DFT results

TiMoRe₂ in P4/mmm by r2SCAN meta-GGA => B_0 289 GPa
Al₂WCN₂ in P3m1 by DFT (PBEsol) => B_0 250 GPa